Calculated properties

Task: estimate the r2SCAN result for SiGe:Se (F-43m, N_Se = 3.7×10²⁰ cm⁻³, 1.56% of Ge sites) (ordered alloy phase, neutral dopant superlattice, r2SCAN cell parameters of the undoped host, -43m symmetry at the dopant) (remark: not checked against measurements).
Answer: average bond length around Se 2.557 Å, magnitude of the Se off-centring from the lattice site 0.00 Å and mean nearest-neighbour distance at the substitution site in the pristine host 2.402 Å